{"formula": "the gas-phase reaction Ta(OMe)5 + H2S → Ta(OMe)4(SH) + MeOH", "xc": "ωB97M-V//PBE0-D3(BJ)", "remark": "not checked against measurements; the saddle lies below the separated products; the barrier from the reactants' complex may be much higher", "activation enthalpy at 298 K (one step, from separated reactants) [kJ/mol]": 7.6, "Gibbs energy of activation at 298 K and 1 bar (one step, from separated reactants) [kJ/mol]": 56, "Gibbs energy of activation at 500 K and 1 bar (one step, from separated reactants) [kJ/mol]": 89, "Gibbs energy of activation at 700 K and 1 bar (one step, from separated reactants) [kJ/mol]": 122}
{"formula": "Mo (110), bare", "case": "reaction Si(nPr)(OMe)3 → Si(nPr)(OMe)2* + OMe* (Si(nPr)(OMe)3 = trimethoxy(propyl)silane), 1.12 nm² cell", "xc": "r²SCAN+rVV10", "Si-O distance at the transition state (a bond that the reaction breaks) [Å]": 2.57, "lower bound on the transition state's imaginary frequency [cm-1]": 136, "zero-point correction to the transition-state energy (relative to the separated reactants) [eV]": -0.05}
{"formula": "bare W(110)", "case": "reaction Si2Cl6 → Si2Cl5* + Cl*, 1.13 nm² cell", "xc": "optB88-vdW//r²SCAN+rVV10", "remark": "r2SCAN+rVV10 missed its lab check on barriers", "transition-state energy (relative to the separated reactants) [eV]": -0.50}
{"formula": "bare Cu(100)", "case": "surface Cu atom (bonded to 8 Cu; level with the surface's top heavy atom; one of 16 alike)", "xc": "r²SCAN on r²SCAN+rVV10 geometries", "Bader charge of Cu (ground state) [e]": -0.02, "Bader charge of Cu (with the core hole, counting its charge) [e]": 0.43}
{"formula": "corundum (aluminum oxide)", "case": "Pt_Al, charge +1, no free-carrier scattering, averaged over directions", "xc": "PBEsol (partly with r²SCAN force constants) + T-matrix and Boltzmann transport", "remark": "the same calculation in r2SCAN missed its lab check on dopants that give free carriers; the defect's scattering is probably a little low", "lattice thermal conductivity at 300 K (1e17 defects/cm³) [W/(m K)]": 36.4, "lattice thermal conductivity at 300 K (1e18 defects/cm³) [W/(m K)]": 36.1, "lattice thermal conductivity at 300 K (1e19 defects/cm³) [W/(m K)]": 33.8, "lattice thermal conductivity at 300 K (1e20 defects/cm³) [W/(m K)]": 24.1, "lattice thermal conductivity at 300 K (1e21 defects/cm³) [W/(m K)]": 10.4}
{"formula": "an isolated pair of neutral Ge and Ta atoms", "case": "lowest electronic state found, relative to the separate atoms", "xc": "scalar-relativistic Hartree-Fock", "remark": "not checked against measurements; lacks spin-orbit coupling, which matters here", "interaction energy (1 Å apart) [eV]": 180.0, "interaction energy (1.1 Å apart) [eV]": 114.9, "interaction energy (1.2 Å apart) [eV]": 74.20, "interaction energy (1.3 Å apart) [eV]": 48.52, "interaction energy (1.4 Å apart) [eV]": 32.15, "interaction energy (1.5 Å apart) [eV]": 21.01}
{"formula": "isolated neutral P–In diatomic system", "case": "lowest electronic state found, relative to the separate atoms", "xc": "scalar-relativistic ωB97M-V", "remark": "not checked against measurements", "interaction energy (0.25 Å apart) [eV]": 7878.0, "interaction energy (0.3 Å apart) [eV]": 5249.3, "interaction energy (0.35 Å apart) [eV]": 3642.2, "interaction energy (0.4 Å apart) [eV]": 2557.6, "interaction energy (0.45 Å apart) [eV]": 1841.3, "interaction energy (0.5 Å apart) [eV]": 1360.6}
{"formula": "SiH overlayer on Ir(211)", "case": "1.09 nm² cell", "xc": "rev-vdW-DF2", "remark": "lies above a mixture of thinner and denser layers in rev-vdW-DF2", "work function (12.8 per nm²) [eV]": 4.21, "mean Bader charge per adsorbate (12.8 per nm²) [e]": 0.86}